When Nb6Mo (C2/m, monoclinic) is calculated with HSE06 hybrid DFT (remark: doubtful: it includes the strain energy of another functional's geometry), the formation energy per atom is -0.04 eV atom⁻¹.
When OsTlO3 (R-3, rhombohedral) is calculated with HSE06 hybrid DFT (remark: doubtful: it includes the strain energy of another functional's geometry), the formation energy per atom is -0.74 eV atom⁻¹.
We ran DFT (PBEsol) on HfTiV2Ge2 (Cmcm, orthorhombic) and found that its formation energy per atom is -0.63 eV atom⁻¹.
We ran DFT (PBEsol) on Ba8SnGe3P8 (P1) and found that its formation energy per atom is -0.87 eV atom⁻¹.
When K2NaCrF6 (Fm-3m, cubic) is calculated with HSE06 hybrid DFT, the formation energy per atom is -3.06 eV atom⁻¹.
We ran DFT (PBEsol) on Y7ScO12 (Pm, monoclinic) and found that its formation energy per atom is -3.53 eV atom⁻¹.
We ran DFT (PBEsol) on AuAsO4 (I-4, tetragonal) and found that its formation energy per atom is -0.71 eV atom⁻¹.
We ran rMS-RPBEl on Co2AuCu3Sn6 (P312, trigonal) (remark: doubtful: it includes the strain energy of another functional's geometry) and found that its formation energy per atom is -0.08 eV atom⁻¹.